DD-RSH-CAM gives interstitial N in monoclinic HfO2 [P21/c] a minimum N–O interatomic distance in charge state +3 of 1.23 Å, a minimum N–O interatomic distance in charge state +2 of 1.34 Å, a minimum N–O interatomic distance in charge state +1 of 1.41 Å, a minimum N–O interatomic distance in charge state 0 of 1.39 Å and a minimum N–O interatomic distance in charge state -1 of 1.48 Å.